{"formula": "VSnSe4", "sg": "No. 12", "case": "atomically thin sheet, 1 layer", "xc": "rVV10", "calculated energy gap [eV]": 0.00}
{"formula": "Cs2MoOBr5", "sg": "No. 107", "xc": "r2SCAN+D3(BJ)", "remark": "doubtful: it includes the strain energy of another functional's geometry", "E_form [eV per atom]": -1.71}
{"formula": "Co2GaGe2", "sg": "No. 164", "xc": "r2SCAN+rVV10", "remark": "doubtful: it includes the strain energy of another functional's geometry", "E_form [eV per atom]": -0.12}
{"formula": "NiCuTe", "case": "(001)-oriented slab, about 12 Å thick (on the ordered crystal's own axes), with Ag for the outermost Cu", "xc": "rVV10", "workfunction [eV]": 4.38}
{"formula": "ZrMnGe2", "sg": "No. 129", "xc": "HSE06", "electronic DOS in a window of about ±0.4 eV centered on the Fermi energy [states/eV per atom]": 0.338, "spin polarization near the Fermi level [%]": 4.38, "highest spin moment of any atom [μB]": 4.165}
{"formula": "CoCu", "sg": "No. 129", "xc": "GGA-PBEsol", "isotropic aggregate VS [km/s]": 2.934, "Debye temperature from elastic constants [K]": 441.1}
{"formula": "Zr3Au2In", "sg": "P4/mmm", "case": "(101) surface, 12.0 Å film", "xc": "GGA-PBEsol", "workfunction [eV]": 4.01}
{"formula": "MoRuCoAl9", "sg": "No. 146", "case": "substitutional Fe on the Co site, 1 in 4", "xc": "r2SCAN+rVV10", "electronic DOS in a window of about ±0.4 eV centered on the Fermi energy [states/eV per atom]": 0.260, "spin polarization near the Fermi level [%]": -25.98, "total magnetization of the cell [μB]": 6.636, "highest spin moment of any atom [μB]": 2.551}